Calculated properties

Q: What does RPBE on rescaled r2SCAN geometries give for (111) cleavage with Nb replacing Ir atoms at the fracture plane in iridium [No. 225] (3.91 Nb atoms/nm² (1 per 4 primitive surface cells), charge-neutral supercell, cleaved between atomic layers 2.22 Å apart) (remark: not checked against measurements)?
A: The change in the rigid work of separation per Nb atom (from the pure crystal's) is 0.44 eV, the peak traction (in rigid separation, estimated at r2SCAN's peak opening) is 37.8 GPa and the relative change in the peak traction (from the pure crystal's, estimated at r2SCAN's peak opening) is 1.2 %.